First-principles data

harmonic transition-state theory on RPBE//rev-vdW-DF2 predicts that the loss of one Si atom from adsorbed SiCH3 to the Ru(0001) surface, leaving CH3* and Si* has a 200 °C forward rate constant, log10(k/s⁻¹) of -2.1, a 300 °C forward rate constant, log10(k/s⁻¹) of 0.4, a 400 °C forward rate constant, log10(k/s⁻¹) of 2.1 and a log10 of the backward rate constant in site⁻¹ s⁻¹ at 300 °C and unit coverages of 7.2.
harmonic transition-state theory on rev-vdW-DF2 predicts that the surface reaction CNH_ads → NH_ads + C_ads on Si-terminated WSi₂(112) in the tetragonal phase (remark: this method missed its lab check on barriers; the surface itself rearranges; the barrier may be too low, as DFT didn't follow the whole path) has a 200 °C forward rate constant, log10(k/s⁻¹) of 3.8, a 300 °C forward rate constant, log10(k/s⁻¹) of 5.5, a 400 °C forward rate constant, log10(k/s⁻¹) of 6.7 and a log10 of the backward rate constant in site⁻¹ s⁻¹ at 300 °C and unit coverages of 2.3.
harmonic transition-state theory on r²SCAN+rVV10//rev-vdW-DF2 predicts that the reaction SiH3F* → SiH2F* + H* on Si-terminated NiSi2(111) (remark: the same calculation in rev-vdW-DF2 missed its lab check on barriers) has a 200 °C forward rate constant, log10(k/s⁻¹) of 5.1, a 300 °C forward rate constant, log10(k/s⁻¹) of 6.3, a 400 °C forward rate constant, log10(k/s⁻¹) of 7.1, a log10 of the backward rate constant in site⁻¹ s⁻¹ at 300 °C and unit coverages of -0.8 and a common logarithm of the reaction probability per molecule striking the surface from the gas at 300 °C of -6.6.
harmonic transition-state theory on r²SCAN+rVV10//rev-vdW-DF2 predicts that the dissociation of adsorbed SiH₄ into adsorbed SiH₃ and H on O-precovered Mo(110) (10.7 O atoms per nm²) (1.12 nm² surface supercell) (remark: the same calculation in rev-vdW-DF2 missed its lab check on clean surfaces' barriers; an adsorbed state may be short-lived; it may split as it lands; the layer has a lower arrangement that the search missed) has a 200 °C forward rate constant, log10(k/s⁻¹) of 7.1, a 300 °C forward rate constant, log10(k/s⁻¹) of 8.0 and a 400 °C forward rate constant, log10(k/s⁻¹) of 8.6.
harmonic transition-state theory on r²SCAN+rVV10//rev-vdW-DF2 predicts that the dissociation of adsorbed CH₃CNCH into adsorbed CH₂CNCH and H on the Al/Ir-terminated IrAl(110) surface (remark: the same calculation in rev-vdW-DF2 missed its lab check on barriers) has a 200 °C forward rate constant, log10(k/s⁻¹) of 2.2, a 300 °C forward rate constant, log10(k/s⁻¹) of 4.0, a 400 °C forward rate constant, log10(k/s⁻¹) of 5.2 and a log10 of the backward rate constant in site⁻¹ s⁻¹ at 300 °C and unit coverages of 5.0.
harmonic transition-state theory on optB88-vdW//rev-vdW-DF2 predicts that chlorine abstraction from CpTiCl3* by Al(CH₃)₂Cl* yielding CpTiCl2* and Al(CH₃)₂Cl₂* on the Al-terminated (110) surface of Al₃Ti (remark: the same calculation in rev-vdW-DF2 missed its lab check on barriers; an adsorbate has partly split; only an estimate, as no saddle converged) has a 200 °C forward rate constant per site at unit coverages, log10(k/s⁻¹) of 11.7, a 300 °C forward rate constant per site at unit coverages, log10(k/s⁻¹) of 11.5 and a 400 °C forward rate constant per site at unit coverages, log10(k/s⁻¹) of 11.4.
harmonic transition-state theory on r²SCAN+rVV10//rev-vdW-DF2 predicts that Si₃H₈* → SiH₃SiH₂* + SiH₃* on TiSi(210) (Si-term., b < c < a) (remark: the same calculation in rev-vdW-DF2 missed its lab check on barriers; an adsorbate has partly split; it probably has a faster way to split) has a 200 °C forward rate constant, log10(k/s⁻¹) of 10.8, a 300 °C forward rate constant, log10(k/s⁻¹) of 11.2 and a 400 °C forward rate constant, log10(k/s⁻¹) of 11.4.
harmonic transition-state theory on r²SCAN+rVV10//rev-vdW-DF2 predicts that the reaction Ti(CH3CH(CH3)O)2(NH2)* → Ti(CH3CH(CH3)O)2(NH)* + H* on N/Ti-terminated TiN(100) (remark: the same calculation in rev-vdW-DF2 missed its lab check on barriers) has a 200 °C forward rate constant, log10(k/s⁻¹) of 4.1, a 300 °C forward rate constant, log10(k/s⁻¹) of 5.7, a 400 °C forward rate constant, log10(k/s⁻¹) of 6.8 and a log10 of the backward rate constant in site⁻¹ s⁻¹ at 300 °C and unit coverages of 7.3.
harmonic transition-state theory on optB88-vdW//rev-vdW-DF2 gives the reaction OH* → H* + O* on Co(0001) (remark: the same calculation in rev-vdW-DF2 missed its lab check on barriers) a 200 °C forward rate constant, log10(k/s⁻¹) of 3.6, a 300 °C forward rate constant, log10(k/s⁻¹) of 5.2, a 400 °C forward rate constant, log10(k/s⁻¹) of 6.4 and a log10 of the backward rate constant in site⁻¹ s⁻¹ at 300 °C and unit coverages of 2.3.
harmonic transition-state theory on rev-vdW-DF2 gives splitting of CHC(C)O* into CCO* and CH* on the (211) face of rhodium with preadsorbed oxygen at 16.9 × 10¹⁴ cm⁻² (1.07 nm² surface supercell) (remark: this method missed its lab check on clean surfaces' barriers; the surface itself rearranges; the layer rearranges into a higher form than its reference, and a lower one may exist; an adsorbed state may be short-lived; the layer has a lower arrangement that the search missed; may include a further rebuilding of the surface; the layer is metastable) a 200 °C forward rate constant, log10(k/s⁻¹) of 5.0, a 300 °C forward rate constant, log10(k/s⁻¹) of 6.6 and a 400 °C forward rate constant, log10(k/s⁻¹) of 7.7.
harmonic transition-state theory on optB88-vdW//rev-vdW-DF2 gives chlorine transfer from adsorbed SiCl₃OCH(CH₂N(CH₃)₂)(CH₃) to the Ni/Si-terminated NiSi(111) surface leaving adsorbed SiCl₂OCH(CH₂N(CH₃)₂)(CH₃) (remark: the same calculation in rev-vdW-DF2 missed its lab check on barriers; it probably has a faster way to split) a 200 °C forward rate constant, log10(k/s⁻¹) of 2.2, a 300 °C forward rate constant, log10(k/s⁻¹) of 4.1, a 400 °C forward rate constant, log10(k/s⁻¹) of 5.4, a log10 of the backward rate constant in site⁻¹ s⁻¹ at 300 °C and unit coverages of -5.9 and a common logarithm of the reaction probability per molecule striking the surface from the gas at 300 °C of -1.7.
harmonic transition-state theory on rev-vdW-DF2 gives Ni(CH₂CHCH₂)(CH₂CHCH) dissociation into Ni(CH₂CHCH₂) and CH₂CHCH on the Ni-terminated (100) surface of δ-Ni₂Si (lattice axes b < a < c) (remark: this method missed its lab check on barriers; the saddle has no imaginary mode on a rigid slab) a 200 °C forward rate constant, log10(k/s⁻¹) of 8.1, a 300 °C forward rate constant, log10(k/s⁻¹) of 8.9, a 400 °C forward rate constant, log10(k/s⁻¹) of 9.5 and a log10 of the backward rate constant in site⁻¹ s⁻¹ at 300 °C and unit coverages of 9.3.
harmonic transition-state theory on rev-vdW-DF2 gives splitting of chemisorbed SiBr₃ into adsorbed SiBr₂ and a bromine adatom on Si-terminated C54-type TiSi₂(111) (remark: this method missed its lab check on barriers) a 200 °C forward rate constant, log10(k/s⁻¹) of 11.2, a 300 °C forward rate constant, log10(k/s⁻¹) of 11.4, a 400 °C forward rate constant, log10(k/s⁻¹) of 11.6 and a log10 of the backward rate constant in site⁻¹ s⁻¹ at 300 °C and unit coverages of 10.6.
harmonic transition-state theory on RPBE//rev-vdW-DF2 gives C₂H₅* dissociation into C₂H₄* + H* on ScSi(010) (Sc/Si termination, c < a < b setting) a 200 °C forward rate constant, log10(k/s⁻¹) of 6.0, a 300 °C forward rate constant, log10(k/s⁻¹) of 7.3, a 400 °C forward rate constant, log10(k/s⁻¹) of 8.2 and a log10 of the backward rate constant in site⁻¹ s⁻¹ at 300 °C and unit coverages of 9.4.
harmonic transition-state theory on rev-vdW-DF2 predicts that the reaction Ir(CH2CHCHCH2)(Cp)* → Ir(Cp)* + CH2CHCHCH2* on Ir(111) (remark: this method missed its lab check on barriers; only an estimate, as no saddle converged) has a 200 °C forward rate constant, log10(k/s⁻¹) of 8.4, a 300 °C forward rate constant, log10(k/s⁻¹) of 9.1, a 400 °C forward rate constant, log10(k/s⁻¹) of 9.6, a log10 of the backward rate constant in site⁻¹ s⁻¹ at 300 °C and unit coverages of -18.5 and a common logarithm of the reaction probability per molecule striking the surface from the gas at 300 °C of -0.4.
harmonic transition-state theory on optB88-vdW//rev-vdW-DF2 predicts that the reaction Me-amd* → CH3NC(CH3)NCH2* + H* on Al/Ni-terminated NiAl(110) (Me-amd: N,N'-dimethylacetamidinate) (remark: the same calculation in rev-vdW-DF2 missed its lab check on barriers) has a 200 °C forward rate constant, log10(k/s⁻¹) of 1.0, a 300 °C forward rate constant, log10(k/s⁻¹) of 3.0, a 400 °C forward rate constant, log10(k/s⁻¹) of 4.4 and a log10 of the backward rate constant in site⁻¹ s⁻¹ at 300 °C and unit coverages of 5.7.
harmonic transition-state theory on RPBE//rev-vdW-DF2 gives the reaction HCHO* → HCO* + H* on Si-terminated MnP-type RhSi(011) (axes b < a < c) a 200 °C forward rate constant, log10(k/s⁻¹) of 3.8, a 300 °C forward rate constant, log10(k/s⁻¹) of 5.4, a 400 °C forward rate constant, log10(k/s⁻¹) of 6.5, a log10 of the backward rate constant in site⁻¹ s⁻¹ at 300 °C and unit coverages of 8.0 and a common logarithm of the reaction probability per molecule striking the surface from the gas at 300 °C of -4.2.
harmonic transition-state theory on r²SCAN+rVV10//rev-vdW-DF2 predicts that H transfer from adsorbed cyclo[CH(SiH₂)CHCHCHCH] to the Si-terminated IrSi(011) surface (indexed with b < a < c) to form adsorbed cyclo[CH(SiH)CHCHCHCH] (remark: the same calculation in rev-vdW-DF2 missed its lab check on barriers) has a 200 °C forward rate constant, log10(k/s⁻¹) of 11.3, a 300 °C forward rate constant, log10(k/s⁻¹) of 11.7, a 400 °C forward rate constant, log10(k/s⁻¹) of 12.0 and a log10 of the backward rate constant in site⁻¹ s⁻¹ at 300 °C and unit coverages of 10.4.
harmonic transition-state theory on RPBE//rev-vdW-DF2 predicts that CH₂CHCH₂(ads) → CH₂CHCH(ads) + H(ads) on Si-terminated CoSi₂(111) (remark: the barrier may be too low, as DFT didn't follow the whole path) has a 200 °C forward rate constant, log10(k/s⁻¹) of 7.5, a 300 °C forward rate constant, log10(k/s⁻¹) of 8.6, a 400 °C forward rate constant, log10(k/s⁻¹) of 9.5 and a log10 of the backward rate constant in site⁻¹ s⁻¹ at 300 °C and unit coverages of 8.2.
harmonic transition-state theory on RPBE//rev-vdW-DF2 gives MoO(NH)(OH)Cl₂* → Mo(NH)(OH)Cl₂* + O* on the Mo/N-terminated β-Mo₂N(001) surface a 200 °C forward rate constant, log10(k/s⁻¹) of -0.8, a 300 °C forward rate constant, log10(k/s⁻¹) of 1.7 and a 400 °C forward rate constant, log10(k/s⁻¹) of 3.4.
harmonic transition-state theory on rev-vdW-DF2 predicts that the reaction ScCp2Cl* + Al(CH3)2Cl* → ScCp2* + Al(CH3)2Cl2* on Al/Sc-terminated Al3Sc(111) (remark: this method missed its lab check on barriers; the path may rise further; only an estimate, as no saddle converged; further bonds break past the saddle) has a 200 °C forward rate constant per site at unit coverages, log10(k/s⁻¹) of 9.0, a 300 °C forward rate constant per site at unit coverages, log10(k/s⁻¹) of 9.6, a 400 °C forward rate constant per site at unit coverages, log10(k/s⁻¹) of 10.1 and a log10 of the backward rate constant in site⁻¹ s⁻¹ at 300 °C and unit coverages of 12.4.
harmonic transition-state theory on r²SCAN+rVV10//rev-vdW-DF2 gives the reaction CH3CCH3* → CH3CCH2* + H* on Al-terminated γ-TiAl(110) (remark: the same calculation in rev-vdW-DF2 missed its lab check on barriers; the slab's lower magnetic state isn't used) a 200 °C forward rate constant, log10(k/s⁻¹) of 5.6, a 300 °C forward rate constant, log10(k/s⁻¹) of 7.0, a 400 °C forward rate constant, log10(k/s⁻¹) of 7.9 and a log10 of the backward rate constant in site⁻¹ s⁻¹ at 300 °C and unit coverages of 0.6.
harmonic transition-state theory on rev-vdW-DF2 predicts that the reaction CH₂CH* + O* → C₂H₂* + OH* on the W(110) surface (remark: this method missed its lab check on barriers; a lower path, on which other bonds change too, may exist) has a 200 °C forward rate constant per site at unit coverages, log10(k/s⁻¹) of -0.6, a 300 °C forward rate constant per site at unit coverages, log10(k/s⁻¹) of 1.8, a 400 °C forward rate constant per site at unit coverages, log10(k/s⁻¹) of 3.5 and a log10 of the backward rate constant in site⁻¹ s⁻¹ at 300 °C and unit coverages of 1.9.
harmonic transition-state theory on RPBE//rev-vdW-DF2 gives the dissociation of adsorbed CH₂CHCH₂ into adsorbed CH₂CHCH and H on the Al/Co-terminated CoAl(110) surface a 200 °C forward rate constant, log10(k/s⁻¹) of 6.8, a 300 °C forward rate constant, log10(k/s⁻¹) of 7.9, a 400 °C forward rate constant, log10(k/s⁻¹) of 8.6 and a log10 of the backward rate constant in site⁻¹ s⁻¹ at 300 °C and unit coverages of 7.0.
harmonic transition-state theory on optB88-vdW//rev-vdW-DF2 gives the surface reaction CH₃C(CH₃)OH_ads → CH₃C(CH₂)OH_ads + H_ads on single-crystal Cu(111) (remark: the same calculation in rev-vdW-DF2 missed its lab check on barriers) a 200 °C forward rate constant, log10(k/s⁻¹) of 10.4, a 300 °C forward rate constant, log10(k/s⁻¹) of 11.1, a 400 °C forward rate constant, log10(k/s⁻¹) of 11.6 and a log10 of the backward rate constant in site⁻¹ s⁻¹ at 300 °C and unit coverages of 7.8.
harmonic transition-state theory on r²SCAN+rVV10//rev-vdW-DF2 predicts that the reaction MoO2Cl2* + SiCl3* → MoO2Cl* + SiCl4* on Si-terminated hexagonal MoSi2(10-11) (remark: the same calculation in rev-vdW-DF2 missed its lab check on barriers; the surface itself rearranges; close to its periodic image, so may depend on the cell's size; only an estimate, as no saddle converged; further bonds break past the saddle) has a 200 °C forward rate constant per site at unit coverages, log10(k/s⁻¹) of 2.2, a 300 °C forward rate constant per site at unit coverages, log10(k/s⁻¹) of 4.0, a 400 °C forward rate constant per site at unit coverages, log10(k/s⁻¹) of 5.3 and a log10 of the backward rate constant in site⁻¹ s⁻¹ at 300 °C and unit coverages of 6.6.
harmonic transition-state theory on rev-vdW-DF2 predicts that bond scission in Ta(NH₃)Cl₅* to give TaCl₅* and NH₃* on the N-terminated ε-TaN(10-11) slab (remark: this method missed its lab check on barriers; the barrier may be far too high, as the path may not begin at the reactant's lowest pose; only an estimate, as no saddle converged) has a 200 °C forward rate constant, log10(k/s⁻¹) of 7.6, a 300 °C forward rate constant, log10(k/s⁻¹) of 8.5, a 400 °C forward rate constant, log10(k/s⁻¹) of 9.1 and a log10 of the backward rate constant in site⁻¹ s⁻¹ at 300 °C and unit coverages of -0.1.
harmonic transition-state theory on RPBE//rev-vdW-DF2 gives the surface step SiClN(CH₃)₂(ads) → SiN(CH₃)₂(ads) + Cl(ads) on CsCl-structured RuSi(110) with mixed Ru/Si termination a 200 °C forward rate constant, log10(k/s⁻¹) of 8.0, a 300 °C forward rate constant, log10(k/s⁻¹) of 9.1, a 400 °C forward rate constant, log10(k/s⁻¹) of 9.9 and a log10 of the backward rate constant in site⁻¹ s⁻¹ at 300 °C and unit coverages of 10.5.
harmonic transition-state theory on rev-vdW-DF2 predicts that the reaction H2* → 2 H* on Al-terminated θ-CuAl2(001) precovered with 8.2 CH3 per nm² (1.46 nm² surface supercell) (remark: this method missed its lab check on clean surfaces' barriers; the surface itself rearranges) has a 200 °C forward rate constant, log10(k/s⁻¹) of 1.0, a 300 °C forward rate constant, log10(k/s⁻¹) of 2.5, a 400 °C forward rate constant, log10(k/s⁻¹) of 3.5, a log10 of the backward rate constant in site⁻¹ s⁻¹ at 300 °C and unit coverages of 2.9 and a log10 of the unblocked reaction probability per gas-surface encounter at 300 °C (no blocking by the layer) of -9.2.
harmonic transition-state theory on RPBE//rev-vdW-DF2 gives the reaction Al(C2H5)2(Cp)* → Al(C2H5)2* + (Cp)* on Al-terminated RuAl(100) a 200 °C forward rate constant, log10(k/s⁻¹) of 9.2, a 300 °C forward rate constant, log10(k/s⁻¹) of 9.9, a 400 °C forward rate constant, log10(k/s⁻¹) of 10.5, a log10 of the backward rate constant in site⁻¹ s⁻¹ at 300 °C and unit coverages of 7.0 and a common logarithm of the reaction probability per molecule striking the surface from the gas at 300 °C of -8.1.